Within HSE03, the (100) facet of ZnSe [Pmmn, no. 59] (8.0 Å thin film) is found to have a calculated bandgap energy of 2.66 eV. As measured, ZnSe (F-43m) has a band gap of 2.7 eV (p-type).
The (100) facet of ordered SrS0.8Se0.2 [C2/m, no. 12] (12.3 Å thin film) was studied in HSEsol, where its calculated bandgap energy equals 1.68 eV.